Calculated properties

When the reaction of one Ni(PF3)4, one Si2Cl6 and 3 H2, all in the gas phase, to give one solid NiSi2 plus 4 gaseous PF3 and 6 gaseous HCl is calculated with RPBE//rev-vdW-DF2 (remark: this method missed its lab check, putting depositions too far uphill), the reaction free energy at 200 °C with each gas at 1 bar is 0.49 eV and the reaction free energy at 300 °C with each gas at 1 bar is -0.29 eV.
We ran rev-vdW-DF2 on the reaction RuCp2(g) + CH3CH2OH(g) → Ru(s) + 2 CpH(g) + CH3CHO(g) (remark: this method missed its lab check, putting depositions too far uphill) and found that its reaction free energy at 200 °C with each gas at 1 bar is -0.16 eV.
When the reaction 2 CoCp2(g) + 5/2 [Al(N(CH3)2)3]2(g) + 5/2 H2(g) → Co2Al5(s) + 15 CH3NCH2(g) + 10 C2H4(g) is calculated with optB88-vdW//rev-vdW-DF2 (remark: this method missed its lab check, putting depositions too far uphill), the reaction free energy at 400 °C with each gas at 1 bar is 0.09 eV.